NiPtAg₂O₄ (nickel platinum silver oxide) (space group P2/m), +3% uniaxial strain along [010]
functional: DSH
theoretical smallest direct gap: 2.445 eV

CuPt-type AlInP₂, at 6 GPa
functional: RS-DDH
theoretical smallest direct gap: 2.689 eV
experiment: Al0.5In0.5P (alloy, F-43m): smallest direct gap 2.61 eV (film, 6e+17 carriers per cm³, p-type cladding layer in laser structure, photoreflectance)

Cs₂AuBr (cesium gold bromide) (space group Fm3̄m)
functional: HSEsol
theoretical smallest direct gap: 3.692 eV
hole conductivity effective mass (directional harmonic mean): 1.389 m₀

MgCdSe₂ (magnesium cadmium selenide) (space group P4̄m2), -1.5% biaxial strain in the (100) plane
functional: HISS
theoretical smallest direct gap: 2.720 eV

InGeSbSe4 (space group R3m), +4.5% shear strain between [11-20] and [0001]
functional: r2SCANh
theoretical smallest direct gap: 0.366 eV

AgTlS (silver thallium sulfide) (space group P3m1), on the lattice of KTlS
functional: QSGW
theoretical smallest direct gap: 1.496 eV

As₄GaIn₄Sb (space group I4̄m2), -0.75% biaxial strain in the (001) plane
functional: DFT-HSE06
theoretical smallest direct gap: 0.231 eV
energy difference ΔE with respect to the unstrained lattice: 0.855 meV atom⁻¹
avg. in-plane stress (+ = tension): -0.643 GPa

BrClMg₂S₄Sb₂ (space group Cm)
functional: r2SCAN+D4
theoretical smallest direct gap: 2.302 eV